| formula | symmetry | theory | remark | result |
|---|---|---|---|---|
| monoclinic VHfLi4O6 | C2, monoclinic | r2SCAN+U | - | Bader partial charge averaged over Li sites 0.90 e; Bader partial charge averaged over Hf sites 2.62 e; Bader partial charge averaged over V sites 2.18 e; Bader partial charge averaged over O sites -1.40 e |
| cubic SnTlSrNa | F-43m, cubic | r2SCAN shifted to the HSE06 gap | - | α_dir(589 nm) 88 per μm; ideal solar cell efficiency η (thickness L = 0.5 μm, direct absorption) 7.3 % |
| orthorhombic HgCa2SrF8 | Pmmm, orthorhombic | DFT (r2SCAN) | - | mean atomic volume 14.3 Å³/atom |
| monoclinic CrSrSeO6 | C2, monoclinic | DFT (r2SCAN) | - | ratio of bulk to shear moduli (K/G) 2.32; longitudinal speed of sound 6.28 km s⁻¹; shear wave velocity 3.29 km s⁻¹; mean sound velocity v_m 3.68 km s⁻¹; Debye temperature θ_D 470 K; κ_L,min 1.3 W/mK |
| triclinic Tl2Se3O7 | P-1, triclinic | DFT (r2SCAN) | - | distance between the nearest selenium and oxygen atoms 1.64 angstrom; distance between the nearest thallium and oxygen atoms 2.56 angstrom |
| triclinic C14H11N2O11Tb | P-1, triclinic | r2SCAN+rVV10 shifted to the HSE06 gap | 4f levels left out | direct optical absorption onset E_onset at 1 μm⁻¹ 3.93 eV; calculated absorption onset relative to the band gap 0.08 eV; direct optical absorption onset E_onset at 10 μm⁻¹ 4.03 eV; α_dir(589 nm) 0.00 per μm; ideal solar cell efficiency η (thickness L = 0.5 μm, direct absorption) 0.1 % |
| tetragonal BeAg2GeS4 | I-4, tetragonal | DFT (r2SCAN) | - | energy separation between the two highest valence bands 0.25 eV |
| monoclinic Au2Ag2La | C2/m, monoclinic | DFT (r2SCAN) | - | elastic constant C46 -4.7 GPa |
| SrSbO2F | P21/m | DFT (r2SCAN) | - | effective mass of electrons along the crystallographic b axis 0.57 m_0; electron mass parallel to the a-axis 0.63 m_0; out-of-plane (⊥ ab) electron effective mass m* 38 m_0 |
| tetragonal GaAuSe2 | P4_2/m, tetragonal | hybrid DFT (HSE06) | - | calculated bandgap 2.80 eV |
| monoclinic Cd3AgPS6 | Cc, monoclinic | DFT (r2SCAN) | - | mean atomic volume 23.3 Å³/atom |
| YRhB4 | I4/mmm | DFT (r2SCAN) | - | Y 4d contribution to N(E_F) in states per eV per Y atom 0.24; Rh 4d contribution to N(E_F) in states per eV per Rh atom 0.29; B 2p contribution to N(E_F) in states per eV per B atom 0.10 |